Computed values

harmonic transition-state theory on optB88-vdW//rev-vdW-DF2 gives the reaction AlH(iPr-amd)* → AlH* + iPr-amd* on Al-terminated θ-CuAl2(001) (iPr-amd: N,N'-diisopropylacetamidinate) (remark: the same calculation in rev-vdW-DF2 missed its lab check on barriers; the saddle has no imaginary mode on a rigid slab) a log₁₀ of the forward rate constant kf (s⁻¹) at 200 °C of 0.9, a log₁₀ of the forward rate constant kf (s⁻¹) at 300 °C of 3.1, a log₁₀ of the forward rate constant kf (s⁻¹) at 400 °C of 4.6 and a log10 of the backward rate constant in site⁻¹ s⁻¹ at 300 °C and unit coverages of 2.8. r2SCAN+rVV10 predicts that the reaction Si-N + H2 → Si-H + H-N of one molecule with one Si-N bond in Si40O40N18C10H14 model of amorphous SiOCN with 11 at.% hydrogen (at one 1.75 Å bond picked for a low product, with the attacked Si bonded to 2 O and 2 N, and the leaving N to 3 Si at angles of 125° and 126° to the bond, in the product) (remark: the glass is a bond-switching model) has an attacked-Si Bader charge of 3.07 e, a QTAIM charge of the leaving N atom of -2.02 e, a Bader charge on the attacking H atom of the molecule of -0.64 e and a transferred-H Bader charge of 0.48 e. HSE06 + transition-state theory with r2SCAN prefactors predicts that hydrogen interstitial in low-density a-InGaZnO4 with a density of 4.75 g cm⁻³ (realization no. 1 of the 168-atom cell) (remark: a learned potential made the glass; the activation energy is too high, to judge by measurements) has a log₁₀(D / cm² s⁻¹) in charge state +1 at 100 °C of -16.1, a log₁₀(D / cm² s⁻¹) in charge state +1 at 200 °C of -13.1, a log₁₀(D / cm² s⁻¹) in charge state +1 at 300 °C of -11.2 and a log₁₀(D / cm² s⁻¹) in charge state +1 at 400 °C of -9.8. LAK on r2SCAN geometries gives an H atom (of a hydroxyl; nearest O at 0.964 and 2.08 Å; its O has Ga at 1.88 Å (which has 5 O), Zn at 2.20 Å (5 O)) at interstitial H (charge -1; as a hydroxyl; nearest metals Ga at 2.6 Å, Zn at 2.7 Å, Ga at 3.1 Å, Ga at 3.2 Å and Ga at 3.3 Å) in amorphous Ga-Zn oxide (Ga:Zn = 5:1) (remark: such values missed their lab check, which had only other elements; a learned potential made the glass; metals trap two of the electrons, and in HSE06 such forms are almost never as stable as charge +1; includes a lasting rearrangement of the glass) a ²H quadrupole coupling C_Q (eQV_zz/h) of 0.301 MHz and a ηQ of 0.02. HSE06 on r2SCAN geometries predicts that an In atom (neighbours O at 2.07, 2.14, 2.19, 2.23, 2.25 and 2.51 Å; nearest metal Ga at 2.98 Å; 4.07 Å from the defect) at an O vacancy (charge +1; the missing O was bonded to 1 In and 2 Ga; nearest metals Ga at 1.7 Å, Ga at 2.0 Å, In at 2.3 Å, In at 3.5 Å and In at 3.5 Å) in amorphous oxide of In and Ga in the atomic ratio 1:1 (remark: a learned potential made the glass; this form is never the stable one in HSE06) has a s-projected atomic spin population (PAW sphere) of 0.004 electrons, a p-orbital spin population in the atom's PAW sphere of 0.002 electrons and a nd↑ − nd↓ in the atom's PAW sphere of 0.001 electrons. HISS gives an O vacancy near the interface of SiO2 on 4H-SiC(1-100) (3.2 Å into the amorphous SiO2 from interface 2, at a site bonded to 2 Si) (remark: one site in one model; shallow levels aren't counted) a thermodynamically stable charge state with EF at the 4H-SiC valence band maximum of 2 e and a stable charge state at the CBM of 4H-SiC of 0.00 e. ωB97M-V/SMD//B3LYP-D4 predicts that the reaction of OH⁻(aq) with the silicon nitride model cage Si4(NH)6 that breaks the Si–N bond of SiH-NH at one corner (remaining corners terminated with H) (explicit solvation by 3 further H2O, 1 mol dm⁻³ etchant, by an associative mechanism) (remark: this method missed its lab check; ωB97M-V's Si-N barriers are far below those from measured etch rates) has a ΔE‡_elec(gas) contribution to ΔG‡ (25 °C) of -89.3 kJ/mol, a continuum solvation contribution to ΔG‡ at 25 °C of 58.4 kJ/mol, a ΔZPVE term in ΔG‡ (25 °C) of 16.8 kJ/mol, a thermal enthalpy component of the free energy barrier at 25 °C of -4.1 kJ/mol and a ΔG‡ − ΔH‡ at 25 °C (entropic term, −TΔS‡) of 63.3 kJ/mol. ωB97M-V//ωB97X-D3(BJ) predicts that gaseous YHEt2 (name: diethylhydridoyttrium) has a C 2p weight in the hole orbital created by vertical ionization of 69 %, an Y 4d weight in the hole orbital created by vertical ionization of 13 %, a H 1s weight in the hole orbital created by vertical ionization of 7 %, a C 2s weight in the hole orbital created by vertical ionization of 4 %, a fraction of the vertically ionized orbital outside the occupied free-atom shells of 4 % and a r_rms of the orbital vacated on vertical ionisation of 2.1 angstrom.